Computed values

crystal; space group; case; functional; remark; result
an isolated pair of neutral Mn and Os atoms; -; lowest electronic state found, spin-unrestricted; scalar-relativistic Hartree-Fock; unlike r2SCAN's; "net number of unpaired spins (0.45 Å apart) 3; net number of unpaired spins (0.5 Å apart) 5; net number of unpaired spins (1.1 Å apart) 1"
aqueous cleavage of the Si-O bond of Si(OH)3-OC2H5 (a cluster model of deposited SiO2) by HF2⁻; -; 3 extra explicit H2O, [etchant] = 1 M, associative pathway; PBE0-D3(BJ)/SMD//B3LYP-D4; this method missed its lab check; "Gibbs energy barrier at 25 °C (largest rise from the reactants or any minimum reached first) 52.5 kJ/mol; log10 of the Eyring rate per bond in s⁻¹ (25 °C, 1 mol/L of etchant) 3.6"
wurtzite GaN; P63mc; Ni on Ga's site, charge -1, spin 1, about C1 symmetry, nucleus: Ni with 4 N at 2.01 to 2.03 Å, part of the defect and with the most spin; r2SCAN on HSE06 geometries; "transition-metal guests' couplings missed their lab check; much of the isotropic part may be the PAW potential's error; the orbital term is left out, and may be large"; isotropic ⁶¹Ni hyperfine coupling a 41.1 MHz
clean molybdenum (110) surface; -; "Mo(C6H6)2 adsorbed on a full inhibitor layer of bis(dimethylamino)dimethylsilane (bound by SiMe2(NMe2)2 → SiC6H17N2* + ½ H2; 2.0 per nm²), 1.54 nm² surface unit cell, gas-phase pressure of 10 Pa"; transition-state theory on r2SCAN+rVV10; "not checked against measurements; a structure isn't fully relaxed; with estimated vibrations"; log10 of the equilibrium fractional coverage by the intact molecule, ignoring reactions (250 °C) -6.7